Calculated properties

- α-cristobalite SiO2(101) with 4.9 single silanols per nm², band of the Si-O stretch of O bonded to Mo and Si (mixed with the symmetric Mo-O stretch of O bonded to Mo; Mo-O stretch of O bonded to Mo and Si; one mode per cell) at the reacting site after the step O-SiMe3* + MoO2Cl2 → O-MoO2Cl* + SiMe3Cl (earlier: SiMe3(NMe2) binds at O-H and loses NMe2 as HNMe2), 1.6 nm² cell: rev-vdW-DF2 (remark: the product may have lower forms) mean length of the stretching bonds 1.645 Å